First-principles data

Compound & Symmetry & Case & Functional & Remark & Electron work function [eV] & measured \\
\hline
Ta4VGe3 & I4/mcm & (101) surface, 11.1 Å film & HSE06 & - & 4.22 & - \\
(001)-oriented Ru₅Ir₆Co surface & Immm & film thickness 11.3 Å & r2SCAN+rVV10 & - & 5.32 & - \\
(110)-oriented ThSi2-type yttrium disilicide surface & I4₁/amd & film thickness 5.5 Å & HISS & - & 3.93 & YSi2 (phase not stated): work function 3 eV \\
(101̄1)-oriented PtAg surface & R3̄m & film thickness 7.2 Å & r2SCAN & - & 4.85 & - \\
Ni2AuSn4 & R-3m & (11-20) surface, 10.5 Å film & HSE06 & - & 4.54 & - \\
(311)-oriented Ra₂Sn surface & Fm3̄m & film thickness 10.2 Å & PBEsol & - & 2.45 & - \\
Fe₂Co₃ & - & (0001)-oriented slab, roughly 8 Å in thickness, a {111} face of the cubic parent, outermost cobalt substituted with nickel & PBEsol & - & 4.47 & - \\
(112̄0)-oriented Mg₃Y₄Bi surface & R3̄m & film thickness 5.3 Å & PBEsol & - & 3.57 & - \\
MgLaAu2Zn2 & P-3m1 & (11-20) surface, 6.7 Å film & PBEsol & - & 3.98 & - \\
(010)-oriented ZrTiN surface & C2/m & film thickness 4.7 Å & r2SCAN+rVV10 & - & 3.33 & - \\
(101̄0)-oriented Y₃ZnGa₃Ge₂ surface & P6̄2m & film thickness 12.2 Å & r2SCAN+SOC & - & 2.98 & - \\
Bi2Sb2STe5 & - & neutral Bi vacancy (next to 2 S and 4 Te) in a sheet, 20-atom cell & r2SCAN+D3(BJ) & doubtful: the cell, or its vacuum, may be too small for this result & 5.30 & - \\
(112̄0)-oriented Ti₂SnN surface & P6₃/mmc & film thickness 4.7 Å & r2SCAN+SOC & - & 3.43 & - \\
(111)-oriented PuRh₃ surface & Pm3̄m & film thickness 4.5 Å & rev-vdW-DF2 & - & 4.20 & - \\
VPtSe₃Te & Pm & two-dimensional crystal, N = 2 layers & r2SCAN & doubtful & 5.37 & - \\
(100)-oriented ErRu₂Si₂ surface & I4/mmm & film thickness 8.3 Å & PBEsol & - & 4.39 & - \\
Zr3IrNi2Zn3 & P-62m & (10-10) surface, 18.3 Å film & HSE06 & - & 3.76 & - \\
TiGa2 & - & (001) film, about 12 Å thick & SG4 & - & 4.00 & - \\
CaZnSn & F-43m & (110) surface, 9.3 Å film & optB88-vdW & - & 3.78 & - \\
(112̄0)-oriented Ti₂CSb surface & R3̄m & film thickness 8.0 Å & r2SCAN+rVV10 & - & 4.10 & - \\
Zr2AgAl & I4/mmm & (100) surface, 6.4 Å film & mBEEF & - & 3.84 & - \\
trinickel phosphide (Ni₃P) & - & (001)-oriented slab, thickness ≈ 10 Å, Pt substituted for the outermost Ni & PBEsol & - & 4.71 & - \\
PbSnSe₂ & R3m & two-dimensional crystal, N = 4 layers & HISS & doubtful & 5.79 & - \\
(001)-oriented Sc₅BiSe₄ surface & Immm & film thickness 9.7 Å & HSEsol & - & 3.21 & - \\